GaAl<sub>5</sub>As<sub>6</sub> in Pmm2, No. 25 / SevenNet-0 (machine-learned potential) / ΔH<sub>f</sub>: -0.48 eV atom⁻¹